First-principles data

binary-encounter-Bethe (BEB) theory on G0W0 levels//ωB97X-D3(BJ) gives gaseous Hf(SiMe3)(OMe)3 (name: trimethoxo(trimethylsilyl)hafnium) (remark: not checked against measurements) a total ionisation cross section σ_ion for 50 eV electrons of 32.1 Å², a total ionisation cross section σ_ion for 70 eV electrons of 33.7 Å², a total ionisation cross section σ_ion for 100 eV electrons of 32.7 Å², a total ionisation cross section σ_ion for 200 eV electrons of 25.9 Å², a total ionisation cross section σ_ion for 500 eV electrons of 15.2 Å² and a total ionisation cross section σ_ion for 1000 eV electrons of 9.20 Å².